Computed values

orthorhombic Ga2GeTe in Pmn21 / r²SCAN+rVV10 / cell volume per atom 26.2 Å³/atom
tetragonal MnFeO2 in P-4m2 / r²SCAN+U / magnetic moment per atom 0.25 μB per atom
tetragonal MgAl3(110) surface in P4/mmm / r2SCAN meta-GGA / specific surface energy 0.91 J m⁻²
GeTe4 in I-42d, (001) surface / r²SCAN+rVV10 (remark: perhaps lowered by a distortion) / specific surface energy 0.34 J m⁻²